Q: What does r²SCAN+rVV10 give for an orthorhombic SrHfO₃(001)/orthorhombic PbZrO₃(100) junction, fit 3?
A: The interfacial work of separation is 1.44 J/m^2, the shortest interfacial contact distance is 2.03 Å and the interfacial dipole energy is 0.395 eV.

Task: estimate the r²SCAN with HSE06 band edges result for an Al₃Cd/a-Al₂O₃ stack (remark: a learned potential made the glass; doubtful).
Answer: Schottky barrier height for holes 4.76 eV

Task: estimate the r²SCAN+rVV10 result for a cubic RbCl(100)/chalcopyrite AgGaTe₂(101) junction.
Answer: interfacial work of separation 0.185 J/m^2, shortest interfacial contact distance 2.69 Å and interfacial dipole energy -0.712 eV

Task: estimate the r²SCAN result for RuO2 on Ge(110).
Answer: interfacial energy -1.92 J/m^2